DFT results

Task: estimate the r2SCAN+rVV10 result for rhombohedral ordered K₀.₅Na₀.₅Br [R-3m, No. 166].
Answer: crystallographic density Dx 3.06 g/cm^3, energy relative to competing phases 13 meV/atom and cohesive energy of the solid 3.13 eV per atom

Q: What does r2SCAN+rVV10 give for orthorhombic ClOF₃ (chlorine trifluoride oxide) [P2₁2₁2₁, No. 19]?
A: The crystallographic density Dx is 2.63 g/cm^3, the energy relative to competing phases is 6 meV/atom and the cohesive energy of the solid is 1.96 eV per atom.

Task: estimate the r2SCAN+rVV10 result for tetragonal CuMnP [P4/nmm, No. 129].
Answer: formation enthalpy -0.38 eV per atom

Task: estimate the r²SCAN result for Mo4CP3 [P63/mmc].
Answer: formation enthalpy -0.45 eV per atom

Q: What does r²SCAN give for CsVN2 [Fd-3m]?
A: The computed direct band gap is 0.77 eV.

Task: estimate the r2SCAN+rVV10 result for NaCaAs [Pnma].
Answer: computed VBM–CBM gap 1.70 eV

Task: estimate the r2SCAN+rVV10 result for monoclinic AlPd₂NaO₆ [C2, No. 5].
Answer: elastic shear modulus 44 GPa and modulus of elasticity in tension 109 GPa

Q: What does r2SCAN+U give for orthorhombic VNbF₇ [Cmcm, No. 63]?
A: The crystallographic density Dx is 3.69 g/cm^3 and the energy relative to competing phases is -25 meV/atom.

Task: estimate the r²SCAN result for Li2YCuAs2 [P3m1].
Answer: computed VBM–CBM gap 0.19 eV

Task: estimate the r²SCAN result for tetragonal Ga₄Zn₄Mn₄Sc [I4/mmm, No. 139].
Answer: crystallographic density Dx 6.69 g/cm^3, cohesive energy of the solid 2.83 eV per atom and density of states at the Fermi energy 0.434 per eV per atom

Q: What does r²SCAN give for tetragonal Pb₅Na₃ [I4₁22, No. 98]?
A: The net magnetic moment μ is 0.00 μ_B/atom.

Q: What does r²SCAN give for monoclinic BiLaSb₄ [P2₁/m, No. 11]?
A: The crystallographic density Dx is 7.10 g/cm^3, the energy relative to competing phases is 28 meV/atom, the cohesive energy of the solid is 3.23 eV per atom and the density of states at the Fermi energy is 0.22 per eV per atom.